Calculated properties

| formula | space group | functional | ΔE_f [eV per atom] |
|---|---|---|---|
| LuSc3Au4Sn4 | P-43m | r²SCAN+rVV10 | -0.87 |
| Hf5ZrN6O3 | Cm | MACE-MPA-0+D3(BJ) (machine-learned potential) | -2.33 |